Computed values

| compound | system | functional | remark | thermochemical threshold energy at 0 K [eV] |
|---|---|---|---|---|
| PdH(hfac) + e⁻ → PdH + hfac⁻ (gas-phase DEA) | hfac: hexafluoroacetylacetonato | PBE0-D3(BJ)//ωB97X-D3(BJ) | not checked against measurements | -1.22 |
| the gas-phase dissociative ionization e⁻ + SeMePh → SePh + CH3⁺ + 2 e⁻ | - | B2GP-PLYP-D3(BJ)//ωB97X-D3(BJ) | not checked against measurements | 12.26 |